Calculated properties

compound & system & theory & remark & gas-phase electronic part of the Gibbs energy barrier at 25 °C [kJ/mol] & continuum solvation part of the Gibbs energy barrier at 25 °C [kJ/mol] & zero-point part of the Gibbs energy barrier at 25 °C [kJ/mol] & thermal enthalpy part of the Gibbs energy barrier at 25 °C [kJ/mol] & entropic (-TΔS) part of the Gibbs energy barrier at 25 °C [kJ/mol] \\
\hline
combined attack of H$_{3}$PO$_{4}$(aq) and H$_{3}$O⁺(aq) that cleaves the Si–N bond in silicon nitride modeled as the cluster Si(NH$_{2}$)$_{3}$-NH$_{2}$ & 3 more waters included explicitly, 1 mol dm⁻³ etchant with its components already associated, proceeds associatively & ωB97M-V/SMD//B3LYP-D4 & this method missed its lab check; probably overstates the barrier, as another protonated group would leave first; ωB97M-V's Si-N barriers are far below those from measured etch rates & 77.5 & 8.4 & -3.2 & -0.3 & 0.0 \\